LAK on r2SCAN geometries gives an H on metal at an O vacancy holding one H (charge -1; with two electrons trapped on metals) in amorphous InGaZnO4 (remark: such values missed their lab check, which had only other elements; a learned potential made the glass; some sites may ionize in a larger cell; some sites aren't minima in HSE06; some sites include a lasting rearrangement of the glass; most sites are probably less stable than at charge +1) a ²H C_Q magnitude (mean of 47 sites) of 0.068 MHz, an unsigned quadrupolar coupling C_Q of the ²H nucleus, lowest value among 47 sites of 0.030 MHz, a largest absolute ²H quadrupole coupling constant C_Q among 47 sites of 0.105 MHz, a ²H C_Q magnitude std. dev. (1σ, 47 sites) of 0.015 MHz, a size of the quadrupole coupling C_Q of ²H (mean over the 5 sites where it's bonded to 1 Ga) of 0.079 MHz and a size of the quadrupole coupling C_Q of ²H (mean over the 10 sites where it's bonded to 1 Ga and 1 Zn) of 0.074 MHz.